formula & space group & case & method & remark & result \\
\hline
single-layer α-In2Se3-structured Al2SeTe2 with atomic planes Te/Al/Se/Al/Te from the bottom up & - & relaxation started from the polar configuration with the tetrahedral metal site below the octahedral one & HSE06 on r2SCAN+rVV10 geometries & not checked against measurements & out-of-plane 2D polarization (positive upward) -13.52 pC/m; electrostatic potential step (vacuum above minus below) -1.526 V \\
gas-phase dissociation TeCl(OtBu) → TeCl + OtBu & - & - & PBE0-D3(BJ)//ωB97X-D3(BJ) & not checked against measurements & bond dissociation energy at 0 K 2.21 eV \\
gas-phase dissociative ionization e⁻ + MnCp(CO)(PF3) → MnCp(CO)⁺ + PF3 + 2 e⁻ & - & - & B2GP-PLYP-D3(BJ)//ωB97X-D3(BJ) & not checked against measurements; a ground state's spin is unsure; spin-contaminated & thermochemical threshold energy at 0 K 7.40 eV \\
AlN & F-43m & in tension along [100], other stresses relaxed & r²SCAN & - & lowest phonon frequency (over a small supercell's wavevectors without the translations, negative if imaginary, at 15% tensile strain) 5.61 THz; lowest phonon frequency (over a small supercell's wavevectors without the translations, negative if imaginary, at 20% tensile strain) 5.07 THz \\
tetragonal ordered In0.5Al0.5P & P-4m2 & Sb on the Al site (Sb_Al) & HSE & - & highest stable charge 2 e; lowest stable charge -1 e \\
the 180° domain wall on (10-10) in wurtzite CdSe & - & the zigzag inversion boundary IDB*, at -3% biaxial strain across the polar axis & r²SCAN & not checked against measurements; the functionals may have ended in unlike forms of the wall & wall energy 117.1 mJ/m² \\
excess fluorine atom in a-TaC & - & in one cell, at the highest saddle of the easiest endless path, with nearby atoms Ta 2.13, Ta 2.16, C 2.27, Ta 2.27, C 2.32, Ta 2.34, Ta 2.67 Å away, without zero-point energy & r²SCAN & not checked against measurements; a site's energy may be too low, if the glass itself settled; a most stable site has a host atom moved to another place, and a lower one may have been missed; for H in metallic glasses such barriers are mostly above the measured ones; a learned potential made the glass & activation energy of diffusion 2.88 eV \\
C & Fd-3m & S on C's site, net spin 0 μB at charge 0 and 1 μB at charge -1 & HSE & such barriers missed their lab check, and real ones can be far lower & classical capture barrier from the configuration-coordinate curves (electron capture at charge 0) 0.02 eV; Marcus capture barrier (electron capture at charge 0) 0.02 eV \\
OH-terminated α-cristobalite SiO2(101) bearing 4.9 single Si–OH groups per square nanometer & - & O atom (in CH3O3Zn; bonded to O and Zn; accepting an H bond from O) of the adsorbed product of the step O-ZnMe* + O3 → O-Zn(OOOMe)* (earlier: ZnMe2 binds at O-H and loses Me as CH4), coverage = 0.61/nm2 & HSE06 ΔSCF on r2SCAN+rVV10 geometries & its lab check passed, but had no case like this; the product may have lower forms; less sure, as electrons probably drifted into a level that the hole pulls down & core-level O 1s binding energy (from the vacuum level of the adsorbate-free surface, calibrated to one measured line) 538.05 eV; core-level O 1s binding-energy shift (relative to the substrate's own line) 0.09 eV \\
3C-SiC & F-43m & Ag on the Si site (Ag_Si), 3C polytype, charge -1, spin 1, about C3v symmetry, nucleus: C with 3 Si at 1.82 to 1.84 Å and 1 Ag at 2.15 Å, with the most spin, mean of 3 alike & HSE & - & principal ¹³C hyperfine value (smallest in size) 4.53 MHz; principal ¹³C hyperfine value (middle in size) 6.82 MHz; principal ¹³C hyperfine value (largest in size) 57.5 MHz; core-polarization part of the isotropic ¹³C hyperfine coupling -21.1 MHz \\
O replacing N at the (10-12) twin boundary in TaN with the WC structure & - & solute swapped for a N atom 0.2 Å from the plane of the boundary, one per 0.69 nm² of boundary area & r²SCAN & not checked against measurements & segregation energy from a substitutional site in bulk TaN (negative if bound) -1.20 eV \\
HfO2(-111) (monoclinic, clean surface) & - & Si atom (in SiH3; bonded to 3 H, and to O of the surface) of reacted SiH3Cl (split into SiH3 (on O) and Cl (on Hf)), coverage = 0.76/nm2 & r2SCAN+rVV10 & other products may be lower & shortest bond length Si-H 1.48 Å; longest bond length Si-H 1.49 Å; bond length Si-O (to the surface) 1.64 Å; height above the adsorbate-free surface's top heavy atom 1.5 Å \\
orthorhombic Si2CN4 & Aea2 & Cr on the C site (Cr_C) & HSE & - & distance from the Cr atom to its nearest neighbour, N (charge +2) 1.58 Å; displacement of the Cr atom from the lattice site (charge +2) 1.15 Å; distance from the Cr atom to its nearest neighbour, N (charge +1) 1.60 Å; displacement of the Cr atom from the lattice site (charge +1) 1.03 Å; distance from the Cr atom to its nearest neighbour, N (charge 0) 1.64 Å; displacement of the Cr atom from the lattice site (charge 0) 0.95 Å \\
theta-Al2O3 & C2/m & Hf on the Al site complexed with N on the O site (Hf_Al–N_O), charge -1, spin 1/2, on the Al site with 6 O at a mean 1.93 Å and the O site with 4 Al at a mean 1.93 Å, about Cs symmetry, nucleus: O with 3 Al at 1.77 to 1.86 Å, 3.4 Å from the atom with the most spin & r2SCAN on HSE06 geometries & - & quadrupole coupling eQVzz/h of ¹⁷O 2.87 MHz; net spin on the atom (in its Voronoi cell) 0.049 electrons \\
Si(100)-(2×1), with one F on each dimer atom & - & etch step (*Si)SnF3 → *SiF + SnF2(g) (SnF2 leaving; once the site has reacted with 2 F2; Sn in place of the reacting Si atom), 1.18 nm² cell & transition-state theory on RPBE//r2SCAN+rVV10 & r2SCAN+rVV10 missed its lab check on barriers & log10 of the rate constant of crossing the barrier in s⁻¹ (25 °C) 7.9; log10 of the rate constant of crossing the barrier in s⁻¹ (250 °C) 10.0; log10 of the rate constant of crossing the barrier in s⁻¹ (600 °C) 11.1 \\
amorphous Ga2O3 (a-Ga2O3) & - & O atom (bonded to 3 Ga; 2.54 Å from the defect) at an O vacancy (charge 0; the missing O was bonded to 4 Ga; nearest metals Ga at 2.0 Å, Ga at 2.1 Å, Ga at 2.3 Å, Ga at 2.3 Å and Ga at 3.1 Å) & LAK on r2SCAN geometries & such values missed their lab check; a learned potential made the glass & quadrupole coupling C_Q of ¹⁷O 3.86 MHz \\
bare Pnma-NiSi(010) (shortest cell edge along b) & - & C atom (bonded to H and 2 C, and to Si of the surface; one of 2 alike) of intact adsorbed CpH, coverage = 0.89/nm2 & PBEsol ΔSCF on r2SCAN+rVV10 geometries & its lab check passed, but had no case like this; the thin slab distorts; the surface is metastable, as it has a lower form & core-level C 1s binding energy (from the Fermi level, calibrated to one measured line) 284.12 eV \\
zincblende GaAs & F-43m & interstitial Ta (Ta_i), charge-state-specific ground-state geometry & HSE & - & lowest principal value of the elastic dipole (positive if it expands the crystal) (charge 0) 3.9 eV; middle principal value of the elastic dipole (positive if it expands the crystal) (charge 0) 3.9 eV; highest principal value of the elastic dipole (positive if it expands the crystal) (charge 0) 8.7 eV \\
tetragonal HfSiO4 & I4_1/amd & F on the O site complexed with interstitial H (F_O–H_i), charge +1, spin 1/2, about C1 symmetry, nucleus: O with 1 Si at 1.64 Å and 2 Hf at 2.14 to 2.27 Å, 2.19 Å from the atom with the most spin & r2SCAN on HSE06 geometries & this charge is never the stable one & net spin on the atom (in its Voronoi cell) 0.043 electrons \\
IrAl/Ga0.67Sc0.33N/IrAl stack in short circuit ((0001)-oriented wurtzite film, Al-terminated (001) electrodes) & - & 8 cation layers, chemically ordered alloy with zigzag chains of the minority cation, CsCl-structured IrAl strained to fit the film, sharp single-domain model, layers numbered in the direction of the polarization & r2SCAN+rVV10 & not checked against measurements & mean cation Bader charge in cation plane 7 1.69 e; mean cation Bader charge in cation plane 8 1.15 e \\
Ba-Ta co-doped m-ZrO2 (P21/c), 6.25 cat% Ba and 12.5 cat% Ta & - & fully relaxed, single Zr26Ta4Ba2O64 SQS & DFT-LDA & not checked against measurements & mean optical permittivity 5.40 \\
ZrCp(NMe2)3 adsorbed on bare bixbyite Y2O3(111) & - & 0.52 intact molecules per nm² & r2SCAN+rVV10 & - & shortest bond from adsorbate N to surface Y 2.48 Å; shortest bond from adsorbate Zr to surface O 2.05 Å; largest change in Zr-N bond length on adsorption 0.283 Å; largest change in C-N bond length on adsorption -0.022 Å; largest change in C-H bond length on adsorption 0.020 Å \\
cubic ordered Mg0.25Zn0.75Se & P-43m & Pt on the Zn site (Pt_Zn), ordered alloy & r2SCAN with HSE06 band edges & such peaks were too low in GaN & emission peak if radiative (hole capture at charge -1) 0.96 eV \\
non-crystalline GeS2 & - & reaction S-S + HBr → S-Br + H-S of one molecule with one S-S bond, at one typical 2.06 Å bond, attacked S bonded to 1 S and 1 Ge, leaving S bonded to 1 S and 1 Ge at 102° to the bond & r2SCAN on r2SCAN+rVV10 geometries & not checked against measurements; a learned potential made the glass & energy of the molecule beside the bond before it reacts (relative to the free gas and the empty glass) -0.23 eV \\
gas-phase protolysis MoH2(EtCp)2 + N2H4 → MoH(NH2NH)(EtCp)2 + H2 & - & - & ωB97X-D3(BJ) & - & activation entropy at 298 K and 1 bar (from separated reactants, singlet path) -178.7 J/(mol K); zero-point contribution to the activation enthalpy (from separated reactants, singlet path) -3.8 kJ/mol \\
galena (PbS) & Fm-3m & interstitial Cr & HSE & a lower state may be missing; this method missed its lab check on levels & zero phonon line (electron capture at charge +2) 0.42 eV; relaxation energy (electron capture at charge +2) 0.42 eV; mean phonon energy (electron capture at charge +2) 21 meV; lower bound on the Huang Rhys factor (electron capture at charge +2) 20.0; classical barrier to nonradiative capture (electron capture at charge +2) 0.00 eV \\
amorphous indium gallium zinc oxide with an atomic ratio of In:Ga:Zn = 1:3:2 & - & O atom (bonded to 2 In and 1 Ga; 3.29 Å from the defect) at an O vacancy (charge +2; the missing O was bonded to 1 In, 2 Ga and 1 Zn; nearest metals In at 2.0 Å, Ga at 2.3 Å, Zn at 2.4 Å, Ga at 2.4 Å and In at 2.7 Å) & LAK on r2SCAN geometries & such values missed their lab check; a learned potential made the glass; includes a lasting rearrangement of the glass & quadrupole coupling C_Q of ¹⁷O 3.62 MHz \\
amorphous indium gallium zinc oxide with an atomic ratio of In:Ga:Zn = 3:2:1 & - & O atom (bonded to 3 In and 1 Zn at 2.04 to 2.22 Å), pristine, quenched model 7 & HSE06 on r2SCAN geometries & such values missed their lab check; a learned potential made the glass & quadrupole coupling C_Q of ¹⁷O 3.68 MHz \\
amorphous indium zinc oxide with an atomic In:Zn ratio of 1:3 & - & Zn atom (bonded to 4 O; 2.53 Å from the defect) at interstitial H (charge -1; as H on metal; nearest metals In at 1.8 Å, Zn at 2.5 Å, Zn at 2.6 Å, Zn at 2.7 Å and Zn at 3.2 Å) & HSE06 on r2SCAN geometries & such values missed their lab check; a learned potential made the glass; usually not the lowest form at this charge & quadrupole coupling C_Q of ⁶⁷Zn -16.8 MHz \\
amorphous indium gallium zinc oxide with an atomic ratio of In:Ga:Zn = 2:1:3 & - & Ga atom (bonded to 4 O; to 5 O without the defect; 2.24 Å from the defect) at an O vacancy (charge +2; the missing O was bonded to 1 Ga and 3 Zn; nearest metals Zn at 2.2 Å, Ga at 2.2 Å, Zn at 2.2 Å, Zn at 2.6 Å and Ga at 3.2 Å) & r²SCAN & not checked against measurements; a learned potential made the glass; includes a lasting rearrangement of the glass; without the cell's charged background, about 0.2 eV higher per unit of positive charge; with the core hole its sign may differ & initial-state Ga 1s binding-energy shift (relative to its element's mean in the defect-free film) 0.28 eV; initial-state Ga 1s binding-energy shift (relative to the same atom without the defect) 0.16 eV \\
near-interface C dangling bond (top-layer C_Si, three C–C back bonds) in model 4 of polar-face 4H-SiC/SiO2 & - & 0.9 Å into the 4H-SiC from interface 1, the Si face, (0001), of 4H-SiC against SiO2, total charge 0, reaction: C-Cl + H2O → C-OH + HCl & HSE & one path at one site in one model; the bonds that change differ from those named; not checked against measurements & forward barrier 2.52 eV; reverse barrier 2.19 eV; reaction energy (final less initial state) 0.32 eV \\
hexagonal GaN & - & Sc on the Ga site complexed with interstitial N (Sc_Ga–N_i), M_tot = 1 μ_B at q = 0, M_tot = 0 μ_B at q = -1 & HSE & - & mass-weighted displacement ΔQ between the charge states (0/-1) 3.26 amu^½ Å; largest displacement of an atom between the charge states (0/-1) 0.49 Å \\